First-principles data

DFT (PBEsol) gives NbWRe₂P₄ [Pmm2] (2 + 2 superlattice) an average distance d_avg from Nb to the 6 nearest atoms of 2.467 Å.
DFT (PBE) predicts that Nb₄AsP₃ [Cm] has an average distance d_avg from Nb to the 6 nearest atoms of 2.567 Å.
DFT (PBEsol) gives TaNbO4F2 [Pmmm] (3 + 3 superlattice) an average distance d_avg from Nb to the 6 nearest atoms of 1.961 Å.
DFT (PBEsol) predicts that Y2TaNbO8 [P-1] (2 + 2 superlattice) has an average distance d_avg from Nb to the 6 nearest atoms of 2.022 Å.
DFT (PBEsol) predicts that YNbO4 [P2/c] has an average distance d_avg from Nb to the 6 nearest atoms of 2.023 Å.